Simulation summary

Within DFT-LDA, monoclinic CrWTaAsP2 (Cm) is found to have a formation enthalpy of -0.5 eV per atom.

Within r2SCAN meta-GGA, orthorhombic AlSc2N3 (Immm) (remark: doubtful: it includes the strain energy of another functional's geometry) is found to have a formation enthalpy of -1.9 eV per atom.

Within DFT (PBEsol), CuAgCl2 (P4/mmm) is found to have a formation enthalpy of -0.3 eV per atom.

RuCu9Al2 (P-3m1) was studied in DFT-LDA (remark: doubtful: it includes the strain energy of another functional's geometry), where its formation enthalpy equals 0.0 eV per atom.

A 2D sheet of NbTeSe was studied in DFT (PBEsol), where its formation enthalpy equals -0.6 eV per atom.

cubic SnCd2SiO6 (Fm-3m) was studied in DFT-LDA (remark: doubtful: it includes the strain energy of another functional's geometry), where its formation enthalpy equals -1.8 eV per atom.

tetragonal Sn2PbBaO6 (P4/mmm) was studied in TPSS (remark: doubtful: it includes the strain energy of another functional's geometry), where its formation enthalpy equals -1.9 eV per atom.

rhombohedral NiCoGe4 (R-3m) was studied in DFT (PBEsol), where its formation enthalpy equals -0.2 eV per atom.

Within PET-MAD-S 1.6 (machine-learned potential), trigonal Zn2CaAs2 (P-3m1) is found to have a formation enthalpy of -0.8 eV per atom.

Within SevenNet-l3i5 (machine-learned potential), trigonal AlAg2Co2As (P3m1) is found to have a formation enthalpy of -0.1 eV per atom.

orthorhombic ZrMoS4 (Cmmm) was studied in DFT (PBEsol), where its formation enthalpy equals -0.9 eV per atom.

Within PET-OMAD-S (machine-learned potential), trigonal SnGe2 (P3m1) is found to have a formation enthalpy of 0.1 eV per atom.

Within PET-MAD-S 1.6 (machine-learned potential), AlN (F-43m) (remark: doubtful: it includes the strain energy of another functional's geometry) is found to have a formation enthalpy of -1.6 eV per atom. Experiment gives AlN (P63mc) a formation enthalpy of -76.1 kcal/mol (298 K, dissociation pressure).

fluorite-type SiO2 was studied in vdW-DF, where its formation enthalpy equals -1.5 eV per atom. Experimentally, SiO2 (low quartz (α-quartz), P3121) has a formation enthalpy of -910.9 kJ/mol (298 K).

rhombohedral Al2SeS (R3m) was studied in PBE+D3, where its formation enthalpy equals -0.8 eV per atom.

tetragonal Al8Cu4Th (I4/mmm) was studied in DFT (PBEsol), where its formation enthalpy equals -0.3 eV per atom.

tetragonal SnZnAu2S4 (I-4) was studied in r2SCAN meta-GGA, where its formation enthalpy equals -0.3 eV per atom.

NiCu2 (Fm-3m) was studied in DFT (PBE), where its formation enthalpy equals 0.4 eV per atom.

tetragonal Mg2SSe (P-4m2) was studied in DFT (PBEsol), where its formation enthalpy equals -1.3 eV per atom.

orthorhombic Sn2ZrCaSi2 (Imm2) was studied in DFT (PBE), where its formation enthalpy equals -0.1 eV per atom.

Within PET-OMat-S (machine-learned potential), Ti2NiCu (P4/mmm) is found to have a formation enthalpy of -0.2 eV per atom.

tetragonal InYN2 (P4/mmm) was studied in RPBE, where its formation enthalpy equals -0.7 eV per atom.

Cd2SeTe (R-3m) was studied in vdW-DF, where its formation enthalpy equals -0.4 eV per atom.

MnP-type NiSi (Pnma) was studied in AM05 (remark: doubtful: it includes the strain energy of another functional's geometry), where its formation enthalpy equals -0.6 eV per atom. Experiment gives it a formation enthalpy of -20.5 kcal/mol (298 K).